Calculated properties

Within r²SCAN, Ta5Ru6Pd in Immm is found to have a 5d orbital population per Ta atom (occupied states) of 3.7, a centroid of the occupied Ta 5d PDOS (E_F = 0) of -3.63 eV, a 4d orbital population per Ru atom (occupied states) of 7.3, a centroid of the occupied Ru 4d PDOS (E_F = 0) of -3.29 eV, a 4d orbital population per Pd atom (occupied states) of 9.2 and a centroid of the occupied Pd 4d PDOS (E_F = 0) of -3.58 eV.